* La2YSb3 (No. 71): r2SCAN+rVV10 CIELAB lightness L* 68, color coordinate a* 0.00, b* (CIELAB color) 0.00, metric chroma C*ab 1